Computed values

GaSb (gallium antimonide), substitutional boron impurity at the antimony site (B_Sb), charge -2
functional: HSE
B-Ga bond length (4 nearest Ga atoms): 2.13 Å
longitudinal force constant ΦL(B–Ga) for the 4 Ga atoms nearest to B: 6.3 eV/Å²